Simulation summary

formula; system; functional; remark; result
Ta at the coincidence interface of Rh(111) with bcc Ta(110); substituting on the most compressed Rh site, one solute atom per 0.75 nm², matched at 6:5 surface cells, rotated by 19.5°, Ta strained by -0.4% and -2.4%; r2SCAN; "not checked against measurements; an idealized interface, with no sites tried inside the Ta"; segregation energy ΔE_seg from a bulk Rh substitutional site (negative if bound) 0.15 eV
fcc Rh symmetric tilt Σ5 (310)/[001] GB with In solute; substituting on the most open Rh site, one solute atom per 0.91 nm²; r2SCAN; this method missed its lab check; segregation energy ΔE_seg from a bulk Rh substitutional site (negative if bound) -0.69 eV
Ni at the coherent interface of Rh(111) with Ru(0001); one solute atom per 0.75 nm², matched at 1:1 surface cells, rotated by 0°, Ru strained by -0.6% and -0.6%; RPBE; "not checked against measurements; an idealized interface, with no sites tried inside the Ru"; ΔE_seg for the most stable segregation site, bulk Rh substitutional reference (negative = attractive) -0.03 eV
Mn at the Rh(111)/TiN(111) coincidence interface with N-terminated TiN; one solute atom per 1.00 nm², matched at 16:13 surface cells, rotated by 13.9°, TiN strained by -0.4% and -0.4%; RPBE; "not checked against measurements; an idealized interface, with no sites tried inside the TiN"; ΔE_seg for the most stable segregation site, bulk Rh substitutional reference (negative = attractive) -0.50 eV
tantalum at the coincidence interface joining Rh(111) to a graphene bilayer; substituting on the most open Rh site, one solute atom per 0.81 nm², matched at 13:16 surface cells, rotated by 13.9°, graphene strained by -1.6% and -1.6%; r²SCAN+rVV10; "not checked against measurements; an idealized interface, with no sites tried inside the graphene"; segregation energy ΔE_seg from a bulk Rh substitutional site (negative if bound) 0.46 eV
Ge at the coincidence interface of Rh(111) with O-terminated α-quartz SiO2(0001); one solute atom per 0.81 nm², matched at 13:4 surface cells, rotated by 13.9°, SiO2 strained by -1.5% and -1.5%; r2SCAN; "not checked against measurements; an idealized interface, with no sites tried inside the SiO2; may depend strongly on the coverage"; ΔE_seg for the most stable segregation site, bulk Rh substitutional reference (negative = attractive) -0.90 eV
tungsten at the coincidence-lattice interface of rhodium (111) with the tantalum-terminated (0001) face of WC-type TaN; one solute atom per 1.00 nm², matched at 16:13 surface cells, rotated by 13.9°, TaN strained by 1.5% and 1.5%; PBEsol; "not checked against measurements; an idealized interface, with no sites tried inside the TaN"; ΔE_seg for the most stable segregation site, bulk Rh substitutional reference (negative = attractive) 0.17 eV
Nb segregant at the Al-terminated Rh(111)/α-Al2O3(0001) coincidence interface; one solute atom per 0.75 nm², matched at 3:1 surface cells, rotated by 30°, Al2O3 strained by -2.2% and -2.2%; RPBE; "not checked against measurements; an idealized interface, with no sites tried inside the Al2O3; the cell's two interfaces act on each other across the thin layer; a lower structure may exist"; ΔE_seg for the most stable segregation site, bulk Rh substitutional reference (negative = attractive) -0.32 eV